First-principles data

Crystal  Space group  Theory  Result
MgCdZnPbS4  I-4, no. 82  PET-OMAD-S (machine-learned potential)  volume 25 Å³/atom
Ta2AlC MAX phase  -  optB88-vdW  density of states within about 0.2 eV of the Fermi level 0.343 states/eV per atom
TiMo5  Cmmm, no. 65  DFT (r2SCAN)  elastic Debye temperature 455.4 K
Mg3SnSi2O8  C2/m, no. 12  mBJ  calculated smallest direct gap 3.527 eV